Computed values

Crystal & Symmetry & Method & Remark & E$_{form}$ [eV per atom] \\
\hline
tetragonal ZnBeTe$_{2}$ & P-4m2 & r²SCAN & - & -0.50 \\
orthorhombic Ag$_{3}$SeF$_{2}$ & Immm & SevenNet-0 (machine-learned potential) & doubtful: it relaxed to a cell whose proportions differ from the given one's by over 8% & -0.72 \\
orthorhombic ScLaSe$_{3}$ & Pnma & GGA-PBEsol & - & -1.90 \\
Ru3ZnAl4 & Pmmm & WC & doubtful: it includes the strain energy of another functional's geometry & -0.55 \\
orthorhombic ordered Ga$_{0.625}$Al$_{0.375}$As & Amm2 & LDA & doubtful: it includes the strain energy of another functional's geometry & -0.37 \\
orthorhombic Pd$_{3}$Nb$_{3}$Ti$_{3}$Zr$_{2}$Hf & Cmm2 & optPBE-vdW & - & -0.33 \\
tetragonal VAuBeO$_{4}$ & I-4 & GGA-PBEsol & - & -1.82 \\
monoclinic ordered Al$_{0.5}$In$_{1.5}$SiS & C2 & HSE & - & -0.28 \\
tetragonal Rh$_{2}$YCa & P4/mmm & GGA-PBEsol & - & -0.55 \\
orthorhombic MoZr$_{3}$CN$_{3}$ & Amm2 & HSE & doubtful: it includes the strain energy of another functional's geometry & -1.27 \\
monoclinic InAg$_{3}$Sr$_{2}$ & Cm & PET-MAD-S 1.6 (machine-learned potential) & - & -0.36 \\
ZrNiB4 & Cmmm & TM & doubtful: it includes the strain energy of another functional's geometry & -0.66 \\
rhombohedral TaAg$_{3}$SSe$_{3}$ & R3m & r²SCAN & - & -0.52 \\
Mg3HgS2Se2 & R3m & SevenNet-0 (machine-learned potential) & - & -1.00 \\
trigonal MoBaAsO$_{6}$ & P312 & LAK & doubtful: it includes the strain energy of another functional's geometry & -2.25 \\
TiIrCuAl6 & P4mm & WC & doubtful: it includes the strain energy of another functional's geometry & -0.25 \\